DFT (r2SCAN) run on rhombohedral FeAg₇O₂ [R3̄m] finished: volume = 15 Å³/atom